First-principles data

hexafluoroacetylacetone (enol) adsorbed on W(110), with half a layer of O in threefold hollows (2×1) (coverage 0.88 per nm², intact) was studied in rev-vdW-DF2, where its shortest bond from adsorbate O to surface W equals 2.12 Å.